Computed values

Formula, Symmetry, Case, Method, Result
InGaZnO4, P2/m, "Ga-site Ir, Ga and Zn ordered in rows, charge +3, spin 1/2, about Cs symmetry, nucleus: Ir with 5 O at 1.79 to 2.04 Å, part of the defect and with the most spin", HSE06 hybrid DFT, Voronoi atomic spin population ρ 0.508 electrons; spin-up minus spin-down s occupation in the atom's PAW sphere 0.029 electrons; p contribution to the site's PAW-sphere spin magnetisation 0.002 electrons; d-orbital spin population in the atom's PAW sphere 0.511 electrons
alpha-quartz SiO2, P3221, Pb on Si's site, r2SCAN meta-GGA, lead Bader net charge at a total defect charge of 0 2.21 e; lead Bader net charge at a total defect charge of -1 1.76 e; lead Bader net charge at a total defect charge of -2 1.40 e